Computed values

Calculations on the band of the wag of CH2 bonded to C and N (mixed with the umbrella of CH3 bonded to C; the lower in wavenumber of 2 such; one mode per cell) at the reacting site after the step O-H* + SiMe3(NEt2) → O-SiMe2(NEt2)* + CH4 on α-cristobalite SiO2(101) with 4.9 single silanols per nm² (1.6 nm² cell) with r2SCAN+rVV10 (remark: such values missed their lab check in r2SCAN+rVV10; the product may have lower forms) yield a wave number (harmonic) of 1376 1/cm and a harmonic vibrational frequency upon H-to-D isotopic substitution of 1057 1/cm.